First-principles data

r²SCAN gives tetragonal intermetallic Ca2MgZn3Ga4 [P-4m2, No. 115] a volume-normalised absorption cross-section of a small spherical particle in water over 400–700 nm of 15 μm²/μm³ and a volume-normalised absorption cross-section of a small spherical particle in water over 700–1350 nm of 6.4 μm²/μm³. r²SCAN gives tetragonal intermetallic Zr5CuZn4 [P4/mmm, No. 123] a volume-normalised absorption cross-section of a small spherical particle in water over 400–700 nm of 14 μm²/μm³ and a volume-normalised absorption cross-section of a small spherical particle in water over 700–1350 nm of 5.0 μm²/μm³. r²SCAN predicts that hexagonal intermetallic LaMgIr [P-62m, No. 189] has a volume-normalised absorption cross-section of a small spherical particle in water over 400–700 nm of 15 μm²/μm³ and a volume-normalised absorption cross-section of a small spherical particle in water over 700–1350 nm of 5.2 μm²/μm³. r²SCAN gives tetragonal intermetallic La3MgPd12 [P4/mmm, No. 123] a volume-normalised absorption cross-section of a small spherical particle in water over 400–700 nm of 11 μm²/μm³ and a volume-normalised absorption cross-section of a small spherical particle in water over 700–1350 nm of 6.2 μm²/μm³. r²SCAN predicts that orthorhombic intermetallic Ca6Pd5 [Immm, No. 71] has a volume-normalised absorption cross-section of a small spherical particle in water over 400–700 nm of 41 μm²/μm³ and a volume-normalised absorption cross-section of a small spherical particle in water over 700–1350 nm of 4.6 μm²/μm³. r²SCAN gives tetragonal calcium palladium platinum germanide (Ca2Pd3PtGe4) [P-4m2, No. 115] a volume-normalised absorption cross-section of a small spherical particle in water over 400–700 nm of 36 μm²/μm³ and a volume-normalised absorption cross-section of a small spherical particle in water over 700–1350 nm of 3.7 μm²/μm³. r²SCAN gives tetragonal intermetallic MgTiPd6 [P4/mmm, No. 123] a volume-normalised absorption cross-section of a small spherical particle in water over 400–700 nm of 11 μm²/μm³ and a volume-normalised absorption cross-section of a small spherical particle in water over 700–1350 nm of 3.3 μm²/μm³. r²SCAN predicts that orthorhombic Pd3SbTe [Pmc2_1, No. 26] has a volume-normalised absorption cross-section of a small spherical particle in water over 400–700 nm of 24 μm²/μm³ and a volume-normalised absorption cross-section of a small spherical particle in water over 700–1350 nm of 5.3 μm²/μm³. r²SCAN gives orthorhombic zirconium nickel sulfide (Zr3NiS) [Pnma, No. 62] a volume-normalised absorption cross-section of a small spherical particle in water over 400–700 nm of 15 μm²/μm³ and a volume-normalised absorption cross-section of a small spherical particle in water over 700–1350 nm of 4.8 μm²/μm³. r²SCAN gives tetragonal magnesium rhodium aluminum germanide (Mg2RhAl4Ge2) [I4/mmm, No. 139] a volume-normalised absorption cross-section of a small spherical particle in water over 400–700 nm of 6.3 μm²/μm³ and a volume-normalised absorption cross-section of a small spherical particle in water over 700–1350 nm of 3.6 μm²/μm³. r²SCAN predicts that cubic intermetallic WCr4Pt [F-43m, No. 216] has a volume-normalised absorption cross-section of a small spherical particle in water over 400–700 nm of 8.8 μm²/μm³ and a volume-normalised absorption cross-section of a small spherical particle in water over 700–1350 nm of 2.9 μm²/μm³. r²SCAN predicts that hexagonal intermetallic Mg3RhPd2Ga3 [P-62m, No. 189] has a volume-normalised absorption cross-section of a small spherical particle in water over 400–700 nm of 23 μm²/μm³ and a volume-normalised absorption cross-section of a small spherical particle in water over 700–1350 nm of 4.0 μm²/μm³. r²SCAN predicts that tetragonal intermetallic Rh2PtZn3 [P4/mmm, No. 123] has a volume-normalised absorption cross-section of a small spherical particle in water over 400–700 nm of 19 μm²/μm³ and a volume-normalised absorption cross-section of a small spherical particle in water over 700–1350 nm of 6.5 μm²/μm³. r²SCAN predicts that tetragonal intermetallic Y3HfGa12 [P4/mmm, No. 123] has a volume-normalised absorption cross-section of a small spherical particle in water over 400–700 nm of 10 μm²/μm³ and a volume-normalised absorption cross-section of a small spherical particle in water over 700–1350 nm of 3.8 μm²/μm³. r²SCAN gives trigonal intermetallic BaCaAu2Sn2 [P-3m1, No. 164] a volume-normalised absorption cross-section of a small spherical particle in water over 400–700 nm of 17 μm²/μm³ and a volume-normalised absorption cross-section of a small spherical particle in water over 700–1350 nm of 6.8 μm²/μm³. r²SCAN predicts that orthorhombic intermetallic In4SnBi [Pmmn, No. 59] has a volume-normalised absorption cross-section of a small spherical particle in water over 400–700 nm of 5.9 μm²/μm³ and a volume-normalised absorption cross-section of a small spherical particle in water over 700–1350 nm of 1.5 μm²/μm³.